First-principles data

r2SCAN+rVV10 run on α-cristobalite SiO2(101) with 4.9 single silanols per nm², etch step (*O)3Si(NH2) + H2O(g) → (*O)3Si(OH) + NH3(g) (H2O replacing NH2), 1.63 nm² cell (remark: this method missed its lab check on barriers) finished: activation barrier (from the adsorbed state) = 1.47 eV, transition-state energy (relative to the separated reactants) = 0.71 eV, reverse barrier (from the adsorbed products) = 1.32 eV
HSE06-D3(BJ)//r2SCAN+rVV10 with a ωB97M-V cluster correction run on Si(100)(2×1) with two Cl atoms per dimer (one on each Si), etch step (*O)(*Si)(*SiCl)SiCl + HCl(g) → (*Si)(*SiCl)SiCl2···*OH (HCl adding across the Si-O back bond; O inserted in one of its back bonds), simulation box with 1.18 nm² in-plane area (remark: r2SCAN+rVV10 missed its lab check on barriers) finished: activation barrier (from the adsorbed state) = 1.31 eV, transition-state energy (relative to the separated reactants) = 1.17 eV, reverse barrier = 0.03 eV, overall barrier (largest rise from any state to a later one) = 1.31 eV